r²SCAN predicts that interstitial Cr in Ga7AlAs8 in F-43m (an ordered alloy) has a Bader charge of the Cr atom in charge state +1 of 0.77 e.
r²SCAN gives a Cr<sub>i</sub> center in luzonite Ga<sub>0.75</sub>Al<sub>0.25</sub>As in P-43m (ordered phase of the alloy) a Bader charge of the Cr atom in charge state +1 of 0.77 e.